First-principles data

Formula, Case, Theory, Remark, Areal density of Zr(film)–Si(electrode) contacts [per nm²], Shortest contact distance between film Zr and electrode Si atoms [angstrom], Average Zr(film)–Si(electrode) contact distance [angstrom]
"short-circuited CoSi2/o-Hf0.5Zr0.5O2/CoSi2 heterostructure (polar Pca2_1 phase, Si-terminated electrodes, all layers (001)-oriented)", "8 cation planes thick, ordered alloy, fluorite-type CoSi2 strained to fit the film, abrupt single-domain model, polarization counted from cubic fluorite, with 1/2 O removed for each outermost cation at its top interface, polarized toward the top interface, at the interface that the polarization points toward", r2SCAN+rVV10, not checked against measurements; the electrode is strained by up to 5.1%, 15.1, 2.80, 2.87